Computed values

rev-vdW-DF2 gives Pb substituting for S in free-standing monolayer 2H-MoS2 (remark: a lower bound, as the guest's own compounds aren't counted; not checked against measurements) a formation energy at q = 0 under molybdenum-rich conditions with face-centered cubic lead as the Pb source of 1.38 eV and a formation energy at q = 0 under sulfur-rich conditions with face-centered cubic lead as the Pb source of 2.72 eV.
r²SCAN+rVV10 gives Fe substituting for Se in free-standing monolayer 2H-WSe2 (remark: a lower bound, as the guest's own compounds aren't counted; not checked against measurements) an E^f(q = 0) at the W-rich limit, Fe chemical potential set by bulk bcc Fe of 3.25 eV and an E^f(q = 0) at the Se-rich limit, Fe chemical potential set by bulk bcc Fe of 4.06 eV.